First-principles data

[BEEF-vdW] MgCd3Pd6Si2 [R3m] (remark: doubtful: the cell and its end members may not have kept one structure): ΔH_mix relative to Mg2Pd3Si (R-3m) and Cd2Pd3Si (R-3m) = -4.458 meV/atom